Computed values

At the ωB97M-V/SMD//B3LYP-D4 with no outer waters level, aqueous [VO2(C2H4O2)2(H2O)2]⁺ (distorted octahedral, singlet, ligand bound by 2 carboxyl O, protonated at carboxyl O ×2; ligand, in any protonation state: acetate) shows a lowest Wiberg bond order from V to the ligand's carboxyl O of 0.13, a highest Wiberg bond order from V to the ligand's carboxyl O of 0.24, a lowest Wiberg bond order from V to oxo of 1.80, a highest Wiberg bond order from V to oxo of 2.00, a lowest Wiberg bond order from V to water of 0.35 and a highest Wiberg bond order from V to water of 0.36.